DFT results

Formula	Symmetry	System	Method	Remark	Result
Y₁₁In₆Ge₄(001) slab	I4/mmm	outermost layer Ge, subsurface YIn₄	r2SCAN meta-GGA	-	work function 3.68 eV
PbBi2Po4	R-3m	-	r2SCAN+rVV10	-	calculated layer band gap 0.73 eV; calculated layer least direct gap 1.03 eV; calculated layer band gap with spin-orbit coupling 0.00 eV
MnIr₀.₂₅Ga₀.₇₅	P4/mmm	randomly mixed alloy	r2SCAN meta-GGA	-	volume 14.3 Å³/atom
In(NO₃)₃	Cc	self-trapped electron polaron	r2SCAN meta-GGA	-	trapping energy 1.62 eV; level below conduction band 3.69 eV; distortion energy 2.07 eV; hopping barrier 0.76 eV
PtSnTe(110) slab	P2₁3	outermost layer Pt₂SnTe, subsurface 2 Sn, from the bulk band edges	r2SCAN meta-GGA	-	electron affinity 4.43 eV
Sc₂(CN₂)₃(112̄0) slab	R3̄c	outermost layer CN₄, subsurface 2 C, from the bulk band edges	HSE06 hybrid DFT	-	ionization energy 7.81 eV
bixbyite In₂O₃	-	(Hᵢ–C_O) defect complex	HSE06 hybrid DFT	the host may rearrange around C_O–H_i(+3)	transition level above valence band (+3/+1) 2.24 eV; transition level below conduction band (+3/+1) 0.36 eV
Ca2Ir5B4	Fmmm	(010) surface, ending in half a plane of Ca2Ir over 2 B	r2SCAN meta-GGA	-	work function 3.39 eV
FeNi8	I4/mmm	(110) surface, ending in 3 Ni over FeNi2	r2SCAN meta-GGA	-	surface energy 2.59 J/m2
Cs(UO₂)₂(C₂O₄)₂(OH)·H₂O	P2₁/m	-	r2SCAN meta-GGA	-	formation energy -1.94 eV/atom
diamond cubic Si	Fd3̄m	(V_Si–P_Si) defect complex	r2SCAN meta-GGA	-	lowest energy found relative to the nearest pair (charge +1, 3.85 Å apart) 0.68 eV; lowest energy found relative to the nearest pair (charge +1, 4.52 Å apart) 0.77 eV; lowest energy found relative to the nearest pair (charge +1, 5.45 Å apart) 0.77 eV
(Y₀.₆₂₅In₀.₃₇₅)₂O₃	Ia3̄	randomly mixed alloy	r2SCAN meta-GGA	-	mean nearest neighbour distances (Y–O) 2.27 Å; mean nearest neighbour distances (In–O) 2.22 Å
Sc2(SO4)3	R-3c	(01-12) surface, ending in O over SO2	r2SCAN meta-GGA	-	filled surface states above valence top 0.39 eV; empty surface states below conduction bottom 0.11 eV; tensile surface stress averaged over directions 0.7 N/m
Cu₅Sc₅O₁₃(211) slab	P1	outermost layer O, subsurface 3 O, from the bulk band edges	r2SCAN meta-GGA	-	electron affinity 4.71 eV
AlMoO(PO4)2	P4/ncc	neutral P vacancy, P-rich	r2SCAN+U	-	formation energy 10.90 eV
Ag₄P₂S₇	C2/c	Agᵢ center	r2SCAN with HSE06 band edges	-	zero phonon line (hole capture at charge -1) 1.62 eV; relaxation energy (hole capture at charge -1) 0.54 eV; mean phonon energy (hole capture at charge -1) 26 meV; lower bound on the Huang Rhys factor (hole capture at charge -1) 20.5; classical barrier to nonradiative capture (hole capture at charge -1) 0.54 eV; emission peak if radiative (hole capture at charge -1) 1.08 eV